- reaction Ta(N(CH3)2)3(NH)* → Ta(HN(CH3)2)(N(CH3)2)2N* on N-terminated ε-TaN(10-11): optB88-vdW//rev-vdW-DF2 (remark: this method puts whole depositions too far uphill) reaction energy (each species adsorbed separately) 0.40 eV
- InGaZnO₄ (amorphous, low density, 5.53 g/cm³), Ga atom (bonded to 4 O; 3.05 Å from the defect) at an O vacancy holding one H (charge +1; as H on metal; the missing O was bonded to 1 Ga and 2 Zn; nearest metals Ga at 1.7 Å, Zn at 2.0 Å, Ga at 3.0 Å, Zn at 3.1 Å and Ga at 3.7 Å): HSE06 on r2SCAN geometries (remark: such values missed their lab check; a learned potential made the glass) quadrupole coupling C_Q of ⁷¹Ga 12.4 MHz